Computed values

the reaction SiF2(CH3)2* → SiF2CH3* + CH3* on Ru(0001) / RPBE//rev-vdW-DF2 (remark: the reactant is unbound in this method, so this means little) / forward activation barrier from the adsorbed reactant 1.46 eV
loss of one I atom from adsorbed SiI3N(CH3)2 to the surface, forming SiI2N(CH3)2* and I*, on Si-terminated MoSi2(112) in the tetragonal phase / RPBE//rev-vdW-DF2 (remark: the reactant is unbound in this method, so this means little) / forward activation barrier from the adsorbed reactant 0.32 eV
Al(CH3)* dissociation into Al* and CH3* on Rh(111) / optB88-vdW//rev-vdW-DF2 (remark: the same calculation in rev-vdW-DF2 missed its lab check) / forward activation barrier from the adsorbed reactant 1.03 eV
surface reaction CF2O_ads → CFO_ads + F_ads on single-crystal W(110) / optB88-vdW//rev-vdW-DF2 (remark: the same calculation in rev-vdW-DF2 missed its lab check; the saddle is mainly another motion than the bond's breaking) / forward activation barrier from the adsorbed reactant 0.19 eV / transition-state energy relative to the gas-phase reactant -1.16 eV
reaction Al(Me-amd)(CH3)* → Al(CH3)* + Me-amd* on Ni(111), Me-amd: N,N'-dimethylacetamidinate / r2SCAN+rVV10//rev-vdW-DF2 (remark: the same calculation in rev-vdW-DF2 missed its lab check) / forward activation barrier from the adsorbed reactant 0.34 eV
reaction Mo(cyclo[CCHCHCHCH])(Cp)* → Mo(Cp)* + cyclo[CCHCHCHCH]* on Mo(321) / optB88-vdW//rev-vdW-DF2 (remark: the same calculation in rev-vdW-DF2 missed its lab check) / forward activation barrier from the adsorbed reactant 0.34 eV
CH3CCH_ad → CH3CC_ad + H_ad on Al-terminated γ-TiAl (110) / r2SCAN+rVV10//rev-vdW-DF2 (remark: the same calculation in rev-vdW-DF2 missed its lab check; the slab's lower magnetic state isn't used) / forward activation barrier from the adsorbed reactant 0.56 eV / transition-state energy relative to the gas-phase reactant -2.08 eV
SiH3CH3* → SiH2CH3* + H* on C49 TiSi2(021) (Si-terminated, a < c < b setting) / rev-vdW-DF2 (remark: this method missed its lab check; DFT didn't follow the whole path) / forward activation barrier from the adsorbed reactant 0.06 eV / transition-state energy relative to the gas-phase reactant -0.28 eV